Calculated properties

## P42/nmc tetragonal ZrO<sub>2</sub>, Be on 6.25% of cation sites, compensating O vacancies on 3.12% of O sites, 0 GPa, Zr<sub>30</sub>Be<sub>2</sub>O<sub>62</sub> quasirandom supercell, single configuration
r2SCAN+rVV10 results
effective coordination number of Be: 3.9
mean bond length of Be: 1.680 Å
effective coordination number of Zr: 6.6
mean bond length of Zr: 2.144 Å
effective coordination number of O: 3.1
mean bond length of O: 2.093 Å

## P42/nmc tetragonal ZrO<sub>2</sub>, Be on 3.12% of cation sites, compensating O vacancies on 1.56% of O sites, 0 GPa, Zr<sub>31</sub>BeO<sub>63</sub> quasirandom supercell, single configuration
r2SCAN+rVV10 results
effective coordination number of Be: 3.9
mean bond length of Be: 1.681 Å
effective coordination number of Zr: 6.6
mean bond length of Zr: 2.148 Å
effective coordination number of O: 3.2
mean bond length of O: 2.123 Å

## rutile TiO2 with 1 Be for Ti and 2 interstitial H in 16 formula units, lowest arrangement found, stress-free, space group P1
r2SCAN+rVV10 results
remark: not checked against measurements; the rutile cell is partly reconstructed; the rutile cell can't hold a distortion that may lower it
effective coordination number of Be: 3.8
largest displacement of Be from its ideal site: 1.62 Å
largest displacement of O from its ideal site: 0.28 Å
mean bond length of H: 0.982 Å
shortest bond of H: 0.978 Å
effective coordination number of H: 1